Within r2SCAN+SOC, the (1 0 0) PtAg2 surface (P2/m) (6.9 Å film) (remark: doubtful: it includes the strain energy of another functional's geometry) is found to have a surface energy γ of 1.1 J m⁻².
the (0 1 0) BaCuSbSe3 surface (P21/m) (6.2 Å film) was studied in HSE, where its surface energy γ equals 0.4 J m⁻².
the (11-20) CsIF6 surface (R-3) (12.2 Å film) was studied in HISS (remark: doubtful: it includes the strain energy of another functional's geometry), where its surface energy γ equals -0.1 J m⁻².
the (0 0 1) Mn2Ge surface (I4/mmm) (6.1 Å film) was studied in LDA (remark: doubtful: it includes the strain energy of another functional's geometry), where its surface energy γ equals 1.2 J m⁻².
the (1 0 0) Bi2Te2Se surface (P21/m) (12.3 Å film) was studied in HISS (remark: doubtful: it includes the strain energy of another functional's geometry), where its surface energy γ equals 0.1 J m⁻².
the (1 0 1) Mn2Co4Ga2C surface (I4/mmm) (4.2 Å film) was studied in HSE (remark: doubtful: it includes the strain energy of another functional's geometry), where its surface energy γ equals 1.3 J m⁻².
The (010) surface of YPtAg (Cmcm) (14.3 Å film) was studied in rev-vdW-DF2 (remark: doubtful: it includes the strain energy of another functional's geometry), where its surface energy γ equals 1.7 J m⁻².
the (0 1 0) Fe5Si surface (Cmmm) (17.7 Å film) was studied in HSEsol (remark: doubtful: it includes the strain energy of another functional's geometry), where its surface energy γ equals 2.9 J m⁻².
The (100) surface of AuAl (P4/nmm) (10.6 Å film) was studied in vdW-DF-cx (remark: doubtful: it includes the strain energy of another functional's geometry), where its surface energy γ equals 1.4 J m⁻².
The (10-10) surface of ZrPdAg (P63/mmc) (12.3 Å film) was studied in GGA-PBEsol, where its surface energy γ equals 2.0 J m⁻².
the (1 1 0) Zr3PtN surface (Cmcm) (6.4 Å film) was studied in GGA-PBEsol, where its surface energy γ equals 2.2 J m⁻².
Within GGA-PBEsol, the (1 0 0) K2AgVSe4 surface (Fddd) (7.3 Å film) is found to have a surface energy γ of 0.8 J m⁻².
Within GAM, the (1 1 0) wolframite-type ScNbO4 surface (11.0 Å film) (remark: doubtful: it includes the strain energy of another functional's geometry) is found to have a surface energy γ of 1.3 J m⁻².
the (1 0 1) ordered Ti2Ge0.5Si0.5 surface (P4/mcc) (9.6 Å film) was studied in r2SCAN+SOC (remark: doubtful: it includes the strain energy of another functional's geometry), where its surface energy γ equals 2.1 J m⁻².
The (110) surface of Fe2Pd8Au (C2/m) (11.2 Å film) was studied in MACE-MPA-0 (machine-learned potential), where its surface energy γ equals 1.6 J m⁻².
the (1 0 0) Co2PtSi2 surface (P4/mbm) (16.5 Å film) was studied in LDA (remark: doubtful: it includes the strain energy of another functional's geometry), where its surface energy γ equals 2.4 J m⁻².
the (1 0 0) Ta2InSe2S2 surface (Imm2) (8.5 Å film) was studied in HSE (remark: doubtful: it includes the strain energy of another functional's geometry), where its surface energy γ equals 0.9 J m⁻².
the (0 1 0) RuNi5Al6 surface (Cmmm) (12.3 Å film) was studied in r²SCAN, where its surface energy γ equals 1.8 J m⁻².
Within HSE, the (1 0 0) Ti2IrSi2 surface (P4/mbm) (6.1 Å film) (remark: doubtful: it includes the strain energy of another functional's geometry) is found to have a surface energy γ of 2.5 J m⁻².
Within HSE, the (11-20) Ti2PBi surface (P63/mmc) (5.4 Å film) (remark: doubtful: it includes the strain energy of another functional's geometry) is found to have a surface energy γ of 1.4 J m⁻².
The (110) surface of Ge2SnTe4 (C2/m) (3.9 Å film) was studied in HSE (remark: doubtful: it includes the strain energy of another functional's geometry), where its surface energy γ equals 0.2 J m⁻².
Within SevenNet-0 (machine-learned potential), the (1 0 0) Ba2Sr3Pd surface (Immm) (8.8 Å film) is found to have a surface energy γ of 0.2 J m⁻².
the (10-10) Fe7GaAl4 surface (P-3m1) (10.5 Å film) was studied in mBEEF (remark: doubtful: it includes the strain energy of another functional's geometry), where its surface energy γ equals 2.2 J m⁻².
the (1 0 0) Cd3SnSe4 surface (I-42m) (9.4 Å film) was studied in HSE, where its surface energy γ equals 0.6 J m⁻².